{"formula": "rhombohedral GaS (gallium monosulfide)", "sg": "No. 166", "case": "Cl(S) center, doped at 1 in 32, biaxially strained by +2.4% in the (0001) plane", "xc": "PBE+D3(BJ)", "remark": "doubtful", "ΔE_sub [eV]": 1.09}
{"formula": "monoclinic MoW3S4Te4", "sg": "No. 6", "case": "P(S) center (site 2 of 4), 1-in-8 replacement", "xc": "DFT (LDA)", "remark": "doubtful: it includes the strain energy of another functional's geometry", "ΔE_sub [eV]": 1.23}
{"formula": "α-cristobalite germanium(IV) oxide", "sg": "No. 92", "case": "Bi(Ge) center, 1-in-8 replacement", "xc": "DFT-PBE", "remark": "doubtful", "ΔE_sub [eV]": 2.87}
{"formula": "BiSbSeTe2", "case": "Sn(Sb) center in a sheet, 1-in-4 replacement", "xc": "BLYP+D3", "remark": "doubtful: it includes the strain energy of another functional's geometry", "ΔE_sub [eV]": -0.05}
{"formula": "orthorhombic Al4NiPtIrRu", "sg": "No. 47", "case": "Au(Pt) center, 1-in-4 replacement", "xc": "MACE-MPA-0 (machine-learned potential)", "ΔE_sub [eV]": 1.45}
{"formula": "tetragonal La2Sb2TeS", "sg": "No. 129", "case": "Se(S) center, 1-in-4 replacement", "xc": "DFT-PBE", "remark": "doubtful", "ΔE_sub [eV]": 0.23}
{"formula": "tetragonal Cs2ClBr", "sg": "No. 123", "case": "S(Br) center, doped at 1 in 8, biaxially strained by +1.2% in the (001) plane", "xc": "MACE-MPA-0 (machine-learned potential)", "ΔE_sub [eV]": 2.85}
{"formula": "α-caesium chloride", "case": "O(Cl) center, 1-in-16 replacement", "xc": "DFT-PBE", "ΔE_sub [eV]": 3.29}
{"formula": "Al3B2P5", "sg": "Cm", "case": "S substituting for P (next to 1 Al and 3 B), 1 in 15", "xc": "LAK", "remark": "doubtful: it includes the strain energy of another functional's geometry", "ΔE_sub [eV]": 0.49}
{"formula": "LuScTa2O8", "sg": "P2", "case": "Nb substituting for Ta (site 1 of 2), 1 in 4", "xc": "DFT-PBEsol", "ΔE_sub [eV]": 0.52}
{"formula": "rhombohedral Sc3LuN4", "sg": "No. 166", "case": "Cd(Sc) center (site 1 of 2), 1-in-12 replacement", "xc": "PET-OMat-S (machine-learned potential)", "ΔE_sub [eV]": 6.04}
{"formula": "In3GaP4", "sg": "R3m", "case": "Ge substituting for Ga, 1 in 4", "xc": "PBEsol+D3", "remark": "doubtful: it includes the strain energy of another functional's geometry", "ΔE_sub [eV]": 1.14}
{"formula": "Na2Pt", "sg": "Cmcm", "case": "Au substituting for Pt, under +1.5% of biaxial strain in the (10-10) plane, 1 in 8", "xc": "optB88-vdW", "remark": "doubtful: it includes the strain energy of another functional's geometry", "ΔE_sub [eV]": -0.71}
{"formula": "1T-hafnium(IV) selenide", "sg": "No. 164", "case": "N(Se) center, 1-in-18 replacement", "xc": "PBE+D3(BJ)", "remark": "doubtful", "ΔE_sub [eV]": 0.33}
{"formula": "rhombohedral ZnCdMg2S4", "sg": "No. 160", "case": "P(S) center (next to 1 Mg and 3 Zn), 1-in-16 replacement", "xc": "WC", "remark": "doubtful: it includes the strain energy of another functional's geometry", "ΔE_sub [eV]": 2.74}
{"formula": "W2MoSi6", "sg": "Fmmm", "case": "In substituting for Si (next to 3 Mo, 5 Si and 2 W), 1 in 18", "xc": "DFT-r2SCAN", "ΔE_sub [eV]": 2.32}
{"formula": "tetragonal Zn2SSe", "sg": "No. 115", "case": "P(Se) center, doped at 1 in 8, biaxially strained by -0.8% in the (001) plane", "xc": "MACE-MPA-0 (machine-learned potential)", "ΔE_sub [eV]": 1.16}
{"formula": "KTiPBr2", "sg": "P-6m2", "case": "Sn substituting for P, 1 in 7", "xc": "PET-MAD-S 1.6 (machine-learned potential)", "ΔE_sub [eV]": 1.23}
{"formula": "Ru2GeSi", "sg": "P21", "case": "Co substituting for Ru (next to 3 Ge, 6 Ru and 4 Si), 1 in 16", "xc": "DFT-PBE", "ΔE_sub [eV]": 0.35}
{"formula": "Ti3CN2", "sg": "C2/m", "case": "Nb substituting for Ti (site 1 of 2), 1 in 15", "xc": "DFT-PBEsol", "ΔE_sub [eV]": 1.15}
{"formula": "tetragonal WSi2", "sg": "I4/mmm", "case": "Ni substituting for Si, 1 in 18", "xc": "rSCAN", "remark": "doubtful: it includes the strain energy of another functional's geometry", "ΔE_sub [eV]": 1.48}
{"formula": "Sc4AlInN6", "sg": "C2", "case": "Si substituting for N (site 1 of 3), 1 in 24", "xc": "DFT-PBE", "ΔE_sub [eV]": 6.25}
{"formula": "orthorhombic Ti2CN", "sg": "No. 59", "case": "S(N) center, 1-in-8 replacement", "xc": "optB88-vdW", "remark": "doubtful: it includes the strain energy of another functional's geometry", "ΔE_sub [eV]": 2.34}
{"formula": "orthorhombic FeNi", "sg": "No. 65", "case": "Ru(Fe) center (site 1 of 2), 1-in-18 replacement", "xc": "DFT-PBE", "ΔE_sub [eV]": 0.46}